Task: estimate the HSE result for a regular Al-O bond near the interface of amorphous Al$_{2}$O$_{3}$ on cubic bixbyite (Ia3̄) In$_{2}$O$_{3}$(001) (2.0 Å into the amorphous Al2O3 from interface 2, total charge 0, reaction: Al-O + H2 → Al-H + H-O) (remark: one path at one site in one model; may include a change elsewhere in the stack; not checked against measurements).
Answer: initial-state energy, E$_{IS}$, with the lone neutral site and H$_{2}$ in the gas phase as the energy zero 2.05 eV, ΔE$_{TS}$ vs. neutral site + H$_{2}$(g) 2.37 eV and energy of the reaction-path end point relative to the neutral site and H$_{2}$ at infinite separation 1.76 eV

Q: What does r²SCAN ΔSCF on r²SCAN+rVV10 geometries give for a C atom (bonded to H, O and 2 C) of intact adsorbed iPrOH on bare, unpassivated (10$\bar{1}$0) AlN (coverage 1.08 per nm²) (remark: not checked against measurements; at best metastable, as a reacted form is lower)?
A: The core-level C 1s binding-energy shift (relative to C bonded to H, O and 2 C in gaseous iPrOH) is 0.04 eV, the initial-state part of the C 1s shift (relative to C bonded to H, O and 2 C in gaseous iPrOH) is 1.47 eV and the final-state (screening) part of the C 1s shift (relative to C bonded to H, O and 2 C in gaseous iPrOH) is -1.43 eV.

Q: What does r²SCAN+rVV10 give for AsH3 adsorbed on amorphous Si2N2O with 1.7 NH2, 3.4 OH and 3.4 NH per nm² (1.18 nm² cell) (remark: one patch of a glass that a learned potential made; the slab has a lower form)?
A: The dipole moment change per cell upon adsorption (positive end outward = positive) is -0.01 e Å, the ΔZPE for adsorption is 0.04 eV and the adsorption entropy from harmonic vibrational frequencies at 250 °C and 1 bar is -124 J/(mol K).

Task: estimate the r²SCAN result for the recoil ejection of SiF from the surface of H-terminated Si(111) (initially one H per surface Si) with 7.8 H atoms per nm² replaced by F (kick along the outward normal to the group SiF as a whole, which has 3 Si-Si bonds to the surface and whose Si lies 1.61 Å below the highest atom, 1.15 nm² cell at 0 K).
Answer: mean length of its Si-Si bonds to the surface (before the kick) 2.34 Å, Si-F bond length within the group (before the kick) 1.61 Å and summed Bader atomic charges of the moiety before the momentum kick -0.06 e